Crystal; Symmetry; Theory; Minimum optical phonon frequency ω_min at the Γ point (imaginary modes negative) [cm⁻¹]
TaWCo4; #164; PBEsol; 40.38
HfZrTa2N4; #160; PET-OMat-S (machine-learned potential); 83.19